r2SCAN+rVV10 predicts that Ba₃MgSb₂O₉(101̄1) in P6₃/mmc (remark: may be polar) has a γ_surf of 1.4 J/m2.

r2SCAN+rVV10 predicts that ordered AgIn₀.₅Al₀.₅Te₂(110) in I4̄ (remark: perhaps lowered by a distortion) has a γ_surf of 0.6 J/m2.